ordered Hf$_{0.5}$Ti$_{1.5}$CAs [P3m1, no. 156], tantalum substitutional on titanium (TaTi) (site 1 of 3), substituted fraction x = 1/12 | r2SCAN+SOC (remark: doubtful: it includes the strain energy of another functional's geometry) | substitution energy 0.35 eV
MnGe4Se5 [I4] | LDA | net magnetic moment μ 0.50 Bohr magnetons per atom
Hf$_2$MoO$_6$ [P-1, no. 2], vanadium substitutional on molybdenum, substituted fraction x = 1/4 | HSE06 | calculated ε(lowest unoccupied) − ε(highest occupied) 1.066 eV | total magnetization of the cell 7 μB | highest spin moment of any atom 1.791 μB
Co$_3$Ag [P-6m2, no. 187], gold substitutional on silver (AuAg), substituted fraction x = 1/9 | r²SCAN | lattice parameter a 2.625 Å | unit cell dimension c 8.452 Å | change in average atomic volume 0.577 %